DFT results

r2SCAN predicts that a (110)-oriented half-Heusler MnNiAs surface has a surface energy per unit area of 1.41 J/m2.
r2SCAN predicts that a (301)-oriented Ag₂TaSbO₆ surface (Imma) (remark: may be polar) has a surface energy per unit area of 1.07 J/m2.
r2SCAN gives a (113)-oriented Fe₂Pd₃CuAl₆ surface (P4/mmm) a surface energy per unit area of 1.54 J/m2.
r2SCAN gives a (101̄1)-oriented Mg₂Sc₃TiS₈ surface (R3̄m) a surface energy per unit area of 0.84 J/m2.
r2SCAN predicts that a (221)-oriented Mn₃Sn surface (Pm3̄m) has a surface energy per unit area of 1.25 J/m2.
r2SCAN+rVV10 gives a (211)-oriented LiCa₂BiO surface (P4/mmm) a surface energy per unit area of 0.92 J/m2.
r2SCAN predicts that a (120)-oriented BiGaO₃ surface (Pmc2₁) has a surface energy per unit area of 0.88 J/m2.
r2SCAN+rVV10 predicts that a (112̄8)-oriented GdIBr surface (P6₃mc) has a surface energy per unit area of 0.47 J/m2.
r2SCAN+rVV10 predicts that a (110)-oriented Na₃Cd₄VS₈ surface (P4̄) has a surface energy per unit area of 0.46 J/m2.
r2SCAN gives the (001) surface of alpha-MoSi2 (I4/mmm) a surface energy per unit area of 2.46 J/m2.
PBEsol gives a (101̄0)-oriented V₉InSn₂ surface (P3̄c1) a surface energy per unit area of 2.07 J/m2.
r2SCAN+U predicts that the (001) surface of MnFe2O4 (Imma) has a surface energy per unit area of 1.03 J/m2.
r2SCAN gives a (111)-oriented Rb₃AsTeS₃ surface (Pnma) (remark: perhaps lowered by a distortion) a surface energy per unit area of 0.19 J/m2.
r2SCAN+rVV10 predicts that the (111) surface of MgAgIn3Bi4 (P-43m) has a surface energy per unit area of 0.49 J/m2.
r2SCAN predicts that a (101)-oriented antipolar orthorhombic zirconia surface has a surface energy per unit area of 1.54 J/m2. As measured, ZrO2 (monoclinic, P21/c) has a mean surface energy of 2.9 J/m² (surface enthalpy, hydrated surface, averaged over facets, calorimetry on nanoparticles).
r2SCAN+rVV10 predicts that a (110)-oriented Cs₄SnTe₄ surface (I4̄2m) has a surface energy per unit area of 0.07 J/m2.